Computed values

r2SCAN run on Pt₈Pd₂Rh [C2/m] finished: quadrupole asymmetry parameter for palladium = 0.19
r2SCAN run on Au₂Ag₂Mg [C2/m] finished: principal EFG component Vzz at the Au site = -6.67 ×10²¹ V/m², quadrupole asymmetry parameter for gold = 0.81, magnitude of CQ(Au) = 88.3 MHz, maximum gold nuclear quadrupole resonance (NQR) frequency = 48.7 MHz
r2SCAN with HSE06 band edges run on W₂Ba₃O₉ [R-3c], Ta_W defect, at the chemical potential limit most favorable to the defect finished: energy of formation for net charge 0 with the electron chemical potential at the VBM = 1.62 eV, energy of formation for net charge -1 with the electron chemical potential at the VBM = 2.91 eV
r2SCAN+rVV10 run on NpHg₂O₄ [P-1] finished: principal EFG component Vzz at the Hg site = -51.0 ×10²¹ V/m², quadrupole asymmetry parameter for mercury = 0.22, magnitude of CQ(Hg) = 477 MHz, maximum mercury nuclear quadrupole resonance (NQR) frequency = 240 MHz
r2SCAN run on SrIrV2O8 [P-3m1] finished: Néel temperature = 104 K, maximum spin-wave velocity = 6.6 km/s, spin-wave velocity along the slowest direction = 1.7 km/s
r2SCAN+rVV10 run on Ba6GeP2 [C2/m] finished: number of 3p electrons per phosphorus atom in filled states = 5.0, occupied P 3p band centre relative to the VBM = -1.66 eV
r2SCAN run on AuCu₂Y₂ [P4/mbm], 197Au Mössbauer parameters finished: nuclear quadrupole splitting of Au = 2.60 mm/s, principal EFG component Vzz at the Au site = 24.5 ×10²¹ V/m², quadrupole asymmetry parameter for gold = 0.00
r2SCAN run on NiMn₃ [P6₃/mmc] finished: Weiss constant θ = -1130 K